r²SCAN+rVV10 predicts that SrTiO$_3$ (perovskite, 8 f.u. cell, 4 Ba in place of Sr) (one quasi-random cell, (110) film at +2% biaxial strain, space group Cc) (remark: not checked against measurements; for one orientation of the dopants) has a mean strontium–ligand distance of 2.780 angstrom, a minimum bond length around Sr of 2.656 angstrom, an ECoN(Sr) of 11.5, a maximum Sr displacement from the ideal position of 0.17 angstrom, a mean barium–ligand distance of 2.839 angstrom and a minimum bond length around Ba of 2.745 angstrom.
r²SCAN+rVV10 gives SrTiO$_3$ (perovskite, 4 f.u. cell, 1 Hf in place of Ti) ((111) film, 0% epitaxial strain, P1 structure) (remark: not checked against measurements; for one orientation of the dopants) a mean strontium–ligand distance of 2.737 angstrom, a minimum bond length around Sr of 2.548 angstrom, an ECoN(Sr) of 10.7, a maximum Sr displacement from the ideal position of 0.11 angstrom, a mean hafnium–ligand distance of 2.055 angstrom and a minimum bond length around Hf of 2.044 angstrom.